Computed values

1. Ni2Fe3P6TeO24 [No. 146]: r2SCAN+U average Bader volume per Ni atom 10.3 Å³, average Bader volume per Fe atom 7.5 Å³, average Bader volume per P atom 2.8 Å³, average Bader volume per Te atom 12.3 Å³, average Bader volume per O atom 15.0 Å³